Simulation summary

Crystal, Symmetry, System, Method, Remark, Result
monoclinic InAl₅As₅Sb, #8, "Va_As× defect (site 2 of 5), 36-atom simulation cell", HISS, -, largest single-site spin moment (m_max) 0.123 Bohr magnetons
La3Cu4P4O2, I4/mmm, "(101) surface, 7.9 Å film", HSE06, doubtful: it includes the strain energy of another functional's geometry, surface energy 1.1 J/m2
Mo2STe3, Pmm2, "neutral S-on-Mo antisite (site 1 of 4), 24-atom cell", r²SCAN+rVV10, "doubtful: the moment doesn't fit the electron count, so bands are partly filled on this k-mesh", total magnetization of the cell 1.371 Bohr magnetons; largest single-site spin moment (m_max) 1.016 Bohr magnetons
tetragonal Zr₃Pd₂In(110) surface, #123, thickness t = 4.4 Å, r²SCAN, -, surface energy 1.4 J/m2
cubic Sr₂OsH₆(110) surface, #225, thickness t = 5.3 Å, r²SCAN, -, VBM depth below vacuum 3.7 eV
rhombohedral HfZrTi₃N₅, #160, "C_N defect (site 3 of 5), 20% C doping", PBEsol, -, density of states within about 0.4 eV of the Fermi energy 0.343 states/eV per atom
tetragonal Ni₅AlSe₂, #139, -, HSE06+D3(BJ), -, density of states within about 0.2 eV of the Fermi energy 0.318 states/eV per atom
monoclinic TiMnO₄, #14, -, AM05, -, largest single-site spin moment (m_max) 2.530 Bohr magnetons